Calculated properties

crystal, symmetry, case, functional, remark, result
tetragonal SrTiO₃, "I4/mcm, tetragonal", "Ti vacancy (V_Ti), spin state with total moment 0 μB for defect charge -2 and 1 μB for defect charge -3, metastable form of the defect at charge -2", DD-r2SCAN, one charge is never the lowest (negative U); one vibration describes it poorly; depends on the cell's size; may include a distortion of the host itself; such values missed their lab check, "effective phonon energy (charge -2, along the -2/-3 configuration coordinate) 60 meV; effective phonon energy (charge -3, along the -2/-3 configuration coordinate) 26 meV"
intermediate species in the vapor-phase oxidative addition Ru(CH₂CHCH₂)₂ + Si₂H₆ → Ru(CH₂CHCH₂)₂(SiH₃)₂, -, "total spin 0, having both the existing and the new bonds", ωB97X-D3(BJ), -, Si-Si distance (bond that the reaction breaks) 2.25 Å; Si-Si Mayer bond order (bond that the reaction breaks) 0.98; Ru-Si distance (bond that the reaction forms) 2.51 Å; Ru-Si Mayer bond order (bond that the reaction forms) 0.47
2H-MoSe2 (P63/mmc) with Br on 1% of the Se sites (3.2×10²⁰ cm⁻³), -, "bulk layered crystal, periodic array of neutral dopants, at the undoped r2SCAN+rVV10 lattice, no spin-orbit coupling", r2SCAN on r2SCAN+rVV10 geometries, not checked against measurements, share of the conduction band edge on Br 1.8 %; spin splitting of the conduction band edge (minority minus majority) 0.023 eV
zinc-blende GaP, -, "Mg–Mg defect pair (Mg_Ga–Mg_Ga), charge state -1, total spin 1/2, approximate point group C2v", DD-PBE0 on HSE06 geometries, probably depends on the cell's size, net spin on all the Ga atoms 0.06 electrons; net spin on all the Mg atoms 0.05 electrons; net spin on all the P atoms 0.89 electrons
P21/c monoclinic phase of HfO₂ with Gd dopants at 6.25% of cation sites and charge-neutralizing O vacancies at 1.56% of sites, -, "coherent with the (111) plane of the polar phase at +3% biaxial strain, in its own most stable orientation, one SQS supercell (Hf₃₀Gd₂O₆₃)", HSE06 on r2SCAN+rVV10 geometries, not checked against measurements; 4f levels left out, highest filled level relative to the polar Pca21 film's (aligned at the anions) -0.12 eV; lowest empty level relative to the polar Pca21 film's (aligned at the anions) 0.28 eV
V_O in amorphous In-Ti-O (In:Ti = 5:1 at. ratio), -, mean of the values at the individual sites, HSE06, a learned potential made the glass; not checked against measurements, "lowest single-hop barrier (charge +2, the vacancy moves) 0.54 eV"
a-In–Ga–Zn–O with cation ratio In:Ga:Zn = 1:3:6, -, "O atom (neighbours Zn at 2.04 Å (which has 4 O), Ga at 2.07 Å (5 O), In at 2.17 Å (5 O), In at 2.24 Å (6 O)), quenched sample no. 6, free of defects, convolved with a 1 eV broadening function, energies calibrated on the observed peak of ZnO", LAK with a full core hole on r2SCAN geometries, not checked against measurements; a learned potential made the glass, peak cross-section of the O K-edge absorption (1st of 3 peaks) 0.95 Mb; peak cross-section of the O K-edge absorption (2nd of 3 peaks) 1.04 Mb; peak cross-section of the O K-edge absorption (3rd of 3 peaks) 0.37 Mb
reaction CH₃F* → CH₃* + F* on Si-terminated ZrSi₂(021) (axes c < a < b), -, -, r2SCAN+rVV10//rev-vdW-DF2, not checked against measurements, reaction energy (each species adsorbed separately) -2.90 eV